First-principles data

With r2SCAN+U, we obtain for SrCaVMoO6 (P2_1, #4) a shear modulus of 91 GPa and a Young's modulus of 232 GPa.

Calculations on the aluminum tin sulfide Al2SnS4 (I4, #79) (gap: HSE06, wavelength: 532, pitch: 239, height: 266) with r2SCAN with the gap of HSE06, with independent particles yield a film's refractive index n at 532 nm of 2.72 and a film's extinction coefficient k at 532 nm of 0.00.